DFT results

Task: estimate the PBE0-1/3 result for ordered In₀.₈Ga₀.₂P₀.₄Sb₀.₆ (R3m, #160).
Answer: computed energy gap 1.0 eV

Q: What does GAM give for ordered Ga₀.₇₅Al₀.₂₅As₀.₅Sb₀.₅ (R3m, #160) (ε_[11̄00] = +1%, uniaxial)?
A: The computed energy gap is 0.0 eV.